reaction Ti(cyclo[CCHCHCHCH])Cl3* → TiCl3* + cyclo[CCHCHCHCH]* on Si-terminated C54-TiSi2(111)
functional: RPBE//rev-vdW-DF2
transition-state energy relative to the adsorbed reactant: 1.60 eV

bare Ru(0001) versus amorphous HfO2 with 6.7 OH per nm², initial uptake of tetrakis(dimethylamido)hafnium after the inhibitor 3-hexyne (100 Pa; a layer with a one-molecule gap in each cell wherever it stays), precursor at 10 Pa
functional: transition-state theory on optB88-vdW//r²SCAN+rVV10 (no better than guessing on published processes)
remark: r2SCAN+rVV10 missed its lab check on sticking probabilities; first steps on ideal surfaces, not a film's selectivity; one patch of a glass that a learned potential made; this approach missed its lab check on selectivity; uptake on Ru(0001) is rough
log10 of the relative uptake rate on Ru(0001) versus HfO2 at 150 °C: -12.5
log10 of the relative uptake rate on Ru(0001) versus HfO2 at 250 °C: -12.1
log10 of the relative uptake rate on Ru(0001) versus HfO2 at 350 °C: -11.8

reaction Ta(N(CH3)2)5(NH2)* → Ta(N(CH3)2)5(NH)* + H* on N-terminated ε-TaN(10-11)
functional: harmonic transition-state theory on rev-vdW-DF2
remark: this method missed its lab check on barriers
log10(kf/s⁻¹) at 200 °C: 4.4
log10(kf/s⁻¹) at 300 °C: 5.7
log10(kf/s⁻¹) at 400 °C: 6.7
log10 of the backward rate constant in site⁻¹ s⁻¹ at 300 °C and unit coverages: -5.9

P21/c Hf0.5Zr0.5O2, film constrained in plane to the (001) net of the polar phase, biaxially strained by +2%, own lowest-energy orientation, alloy modeled by one Hf16Zr16O64 SQS
functional: GGA-PBEsol
remark: not checked against measurements
min(apc, bpc, cpc): 5.131 Å
pseudocubic lattice parameter bpc, with apc ≤ bpc ≤ cpc: 5.135 Å
longest pseudocubic lattice constant: 5.347 Å

aqueous cleavage of the Sn-O bond of Sn(OH)3-OGa(OH)2(H2O) (a cluster model of an oxide of In, Ga, Zn or Sn, such as IGZO or ITO) by H2O2 (keeping its O-O bond), plus 3 explicit H2O, etchant conc. 1 M, route beginning with attachment of the incoming group to the metal
functional: ωB97M-V/C-PCM//B3LYP-D4
remark: this method missed its lab check; includes the metal's uptake of water; the metal may hold too few waters; forms with a further bridge, which can be much lower, were left out
ΔGRC relative to isolated reactants (T = 25 °C): -73.8 kJ/mol
Gibbs energy of activation Δ‡G for TS1 measured from the isolated reactants (formation of the Sn-O bond, 25 °C): -25.0 kJ/mol
ΔG(INT1) at 25 °C relative to separated reactants (scissile bond intact, incoming non-water ligand coordinated to the metal): -35.7 kJ/mol
ΔG(TS2, 2 H transfers) vs. separated reactants at 25 °C: -26.2 kJ/mol
second-intermediate free energy referenced to the free reactants (bond not yet broken, entering group other than water bonded to the metal, 25 °C): -83.1 kJ/mol
ΔG‡ of TS3 (step with 2 H transfers) with respect to the separated reactants at 25 °C: -16.7 kJ/mol

3C-silicon carbide, Rh_C, defect charge +1, concentration 1e20 cm⁻³, carrier-phonon scattering not included
functional: r²SCAN + T-matrix and Boltzmann transport
remark: this method missed its lab check on dopants that give free carriers
average defect scattering rate of 2 THz phonons from mass contrast alone: 0.86 ns⁻¹
average defect scattering rate of 3 THz phonons from mass contrast alone: 6.5 ns⁻¹
average defect scattering rate of 4 THz phonons from mass contrast alone: 42 ns⁻¹
average defect scattering rate of 6 THz phonons from mass contrast alone: 360 ns⁻¹
average defect scattering rate of 8 THz phonons from mass contrast alone: 91 ns⁻¹
average defect scattering rate of 12 THz phonons from mass contrast alone: 70 ns⁻¹

wurtzite gallium nitride, Ge_N, global-minimum configuration found for each charge state
functional: HSE06
remark: not checked against measurements
lowest principal value of the force dipole tensor at defect charge q = 0 (positive when it dilates the crystal): 17.7 eV
second-largest principal component of the elastic dipole tensor for charge state 0 (positive if the defect expands the lattice): 24.2 eV
highest principal component of the elastic dipole tensor, P_max (charge state 0, positive for expansion of the host): 26.3 eV

CO neutral loss (RuCl(CO)4⁻ → RuCl(CO)3⁻, gas phase)
functional: ωB97M-V//ωB97X-D3(BJ)
remark: not checked against measurements
dissociation energy D_0: 0.97 eV

ZrO2/SiO2 on Si(001), Si atom (bonded to 2 O at 1.62 to 1.65 Å and 2 Si at 2.38 to 2.40 Å; 0.3 Å into the Si from the Si/SiO2 interface at the channel's lower face) in a stack
functional: r²SCAN ΔSCF on HSE06 geometries
remark: atoms' shifts narrowly missed their lab check; one small model of the interface; the frozen core made Si's shifts 12% too large in test molecules
ΔEB(Si 2p) referenced to the average line position inside the silicon: 1.85 eV

Se grain-boundary diffusion in fcc Ag along the Σ5 (210)[001] symmetric tilt boundary
functional: r²SCAN
remark: this method missed its lab check; may depend on the cell's width
solute segregation energy from the preferred site in bulk silver (negative for binding): -0.46 eV

elementary step CCCC_ad → 2 C2_ad on Al-terminated Al3Ta(110)
functional: rev-vdW-DF2
r‡(C–C), breaking bond: 2.07 Å
magnitude of the imaginary frequency at the transition state in the rigid-slab approximation: 435 cm-1
q_Bader(ads) at the TS: -4.61 e
zero-point energy correction to the forward activation energy: -0.06 eV

elementary step CHOH* + * → HCO* + H* on Co(0001)
functional: harmonic transition-state theory on r²SCAN+rVV10//rev-vdW-DF2
remark: the same calculation in rev-vdW-DF2 missed its lab check on barriers
log10(kf/s⁻¹) at 200 °C: 7.4
log10(kf/s⁻¹) at 300 °C: 8.4
log10(kf/s⁻¹) at 400 °C: 9.2
log10 of the backward rate constant in site⁻¹ s⁻¹ at 300 °C and unit coverages: 2.2

wurtzite aluminum nitride, Pd_Al
functional: HSE06
remark: less sure for a partly filled d or f shell; a charge may not be stable; the host's gap may be too narrow
(2+/+) thermodynamic transition level above the valence band edge: 0.15 eV
(2+/+) thermodynamic transition level below the conduction band edge: 5.44 eV

P21/c Hf0.5Zr0.5O2 with 6.25% of the cations replaced by Y and 6.25% by Ta, film constrained in plane to the (001) net of the polar phase, biaxially strained by +2%, own lowest-energy orientation, alloy modeled by one Hf14Zr14Y2Ta2O64 SQS
functional: r²SCAN+rVV10
average Z*_Born(Y): 3.97 e
average Z*_Born(Hf): 5.19 e
average Z*_Born(Zr): 5.26 e
average Z*_Born(Ta): 6.26 e
average Z*_Born(O): -2.61 e

S on the Si site at the coincidence interface between tetragonal MoSi2(110) and Ti-terminated TiN(111), A = 0.71 nm² per solute, coincidence lattice of 4:9 surface meshes, azimuthal rotation 0.1°, TiN strained by 0.9% and 0.6%
functional: r²SCAN
remark: this method missed its lab check; an idealized interface, with no sites tried inside the TiN; the conductor would break within itself first
free-surface minus interface segregation energy per solute atom (Rice-Wang, negative = embrittling), with the solute on the MoSi2 fracture surface: -1.33 eV
change in work of separation per unit area, solute on the MoSi2 fracture surface: -0.30 J/m2

reaction Hf(N(CH3)2)2(NH)* → Hf(HN(CH3)2)(N(CH3)2)N* on Hf/N-terminated HfN(100)
functional: harmonic transition-state theory on optB88-vdW//rev-vdW-DF2
remark: the same calculation in rev-vdW-DF2 missed its lab check on barriers; the program warned about an electronic state
log10(kf/s⁻¹) at 200 °C: -5.8
log10(kf/s⁻¹) at 300 °C: -2.4
log10(kf/s⁻¹) at 400 °C: 0.1
300 °C reverse rate constant, log10(k/s⁻¹): 8.0

amorphous InGaZnO_x (In/Ga/Zn molar ratio 2/2/1), Zn atom (bonded to 4 O and 1 H; to 4 O without the defect; 1.68 Å from the defect) at interstitial H (charge -1; as H on metal; nearest metals Ga at 1.7 Å, Zn at 1.7 Å, In at 3.0 Å, Ga at 3.0 Å and In at 3.2 Å)
functional: HSE06 on r²SCAN geometries
remark: such values missed their lab check; a learned potential made the glass; usually not the lowest form at this charge; includes a lasting rearrangement of the glass; the sign means little, as η is near 1
⁶⁷Zn quadrupole coupling constant (C_Q): -16.3 MHz

Co adatom on Rh(111)
functional: GGA-PBEsol
remark: the same calculation in r2SCAN+rVV10 missed its lab check on metal adatoms
atomic adsorption energy with respect to the isolated atom (negative means binding): -4.402 eV

hexagonal tantalum disilicide in P6_222, Cr_Ta at the (0001) stacking fault, fault vector 1/6[2-1-10]
functional: RPBE on r²SCAN geometries
remark: not checked against measurements; this method finds another magnetic state
segregation energy at the site closest to the fault plane (negative = bound): 0.218 eV
segregation energy at the lowest-energy site near the fault (negative = bound): -0.019 eV

wurtzite-type GaN with ytterbium substituted on 16.7% of the cation sites, unstressed, disorder represented by a single Ga40Yb8N48 quasirandom cell
functional: HSE06
remark: this method missed its lab check; 4f levels left out
calculated band gap Eg (counting any defect levels): 3.16 eV

the gas-phase reaction [BCl2(SMe)]2 → 2 BCl2(SMe)
functional: ωB97M-V//PBE0-D3(BJ)
remark: not checked against measurements
dissociation enthalpy (T = 298 K): 36.1 kJ/mol
Gibbs free energy of reaction at 298 K and 1 bar: -26 kJ/mol
Gibbs free energy of reaction at 500 K and 1 bar: -68 kJ/mol
Gibbs free energy of reaction at 700 K and 1 bar: -109 kJ/mol

model SiOCH: methylated a-SiO2, 2.8 Si-CH3 nm⁻², 1.4 OH nm⁻², inhibitor layer of phenylphosphonic acid (bound by PhPO3H2 + OH* → PC6H6O3* + H2O), 1.45 nm² supercell
functional: optB88-vdW//r²SCAN+rVV10
remark: r2SCAN+rVV10 missed its lab check on layers' densities and losses; another form might fill its gaps; one patch of a glass that a learned potential made; the slab may have a lower form; this layer may not form
reaction energy per newly adsorbed molecule as the surface density rises from 0 to 0.7 molecules/nm²: -0.73 eV
reaction energy per newly adsorbed molecule as the surface density rises from 0.7 to 1.4 molecules/nm²: 0.28 eV

B-niobium pentoxide in C2/c, Ti_i
functional: r²SCAN
remark: this charge state isn't settled
nearest-neighbour Ti–O distance, charge state +2: 1.91 Å

clean W(110) surface, bis(ethylbenzene)molybdenum adsorbed on a full inhibitor layer of trimethoxy(propyl)silane (bound by Si(nPr)(OMe)3 → SiC5H13O2* + CH2O* + ½ H2; 2.0 per nm²), 1.48 nm² supercell
functional: r²SCAN+rVV10
remark: the reference layer relaxed to a lower form
d(C_mol···H_inh), shortest: 2.44 Å
height of the precursor Mo atom above the topmost heavy atom of the undisturbed layer: 1.0 Å
net Bader charge of the adsorbed molecule: 0.03 e